First-principles data

trigonal Zn2In2Pb3P4 (P-3m1) was studied in HSE06 (remark: doubtful: it includes the strain energy of another functional's geometry), where its ΔHf equals -0.08 eV atom⁻¹.
rhombohedral BiRbSTe (R3m) was studied in RPA@r2SCAN (remark: doubtful: it includes the strain energy of another functional's geometry), where its ΔHf equals -0.82 eV atom⁻¹.
tetragonal AuCuK2F6 (I4/mmm) was studied in r2SCAN, where its ΔHf equals -2.08 eV atom⁻¹.
Within r2SCAN, Ta6NiAs2 (P-62m) (remark: doubtful: it includes the strain energy of another functional's geometry) is found to have a ΔHf of -0.30 eV atom⁻¹.